First-principles data

Task: estimate the rev-vdW-DF2 result for the reaction AlH3* → AlH2* + H* on Al-terminated NiAl(100).
Answer: TS Al···H distance (bond cleavage) 2.92 Å, imaginary frequency of the transition state (magnitude, rigid slab) 488 cm^-1, net adsorbate charge at the transition state from Bader analysis -1.63 e and ZPE correction to the forward barrier -0.06 eV